Calculations on Sc₂PdPt₂Zn (Ibam) with r2SCAN yield a L* of 81, an a* of 0.00, a b* coordinate in CIELAB colour space of 5 and a chroma C* of 5.
With r2SCAN, we obtain for Ca₄AgZn₃ (R-3m) a L* of 74, an a* of 2, a b* coordinate in CIELAB colour space of -2 and a chroma C* of 3.
Calculations on NiAuIn4 (P4/mmm) with r2SCAN yield a L* of 82, an a* of -2, a b* coordinate in CIELAB colour space of -11 and a chroma C* of 11.
With r2SCAN, we obtain for Zn₃Al (P4/mmm) a L* of 91, an a* of 4, a b* coordinate in CIELAB colour space of -2 and a chroma C* of 5.
Calculations on ScNbMo4 (F-43m) with r2SCAN yield a L* of 85, an a* of -2, a b* coordinate in CIELAB colour space of 2 and a chroma C* of 3.
Calculations on ScPtGa₂ (Cmcm) with r2SCAN yield a L* of 77, an a* of 2, a b* coordinate in CIELAB colour space of 2 and a chroma C* of 3.
Calculations on Ni₈Pt (I4/mmm) with r2SCAN yield a L* of 87, an a* of 0.00, a b* coordinate in CIELAB colour space of 1 and a chroma C* of 1.
With r2SCAN, we obtain for Mg₂RuIn (Imm2) a L* of 75, an a* of -1, a b* coordinate in CIELAB colour space of -1 and a chroma C* of 1.